Computed values

Task: estimate the LDA result for monoclinic Sb$_{3}$GaSe$_{2}$S$_{2}$Te$_{2}$ (No. 8) (remark: doubtful: it includes the strain energy of another functional's geometry).
Answer: enthalpy of mixing ΔH$_{mix}$ from the Cm end members Sb$_{3}$GaSe$_{4}$Te$_{2}$ and Sb$_{3}$GaS$_{4}$Te$_{2}$ -3.374 meV/atom